DFT results

- rutile tin(IV) oxide, ε$_{biax}$ = +1.6% in the (001) plane, all other strains zero: DFT (LDA) calculated minimum direct energy gap 0.582 eV [measured: SnO2 (P42/mnm): band gap = 3.7 eV (n-type)]
- Sr2PbO4-type dicadmium stannate: HSE06@PBE calculated minimum direct energy gap 1.859 eV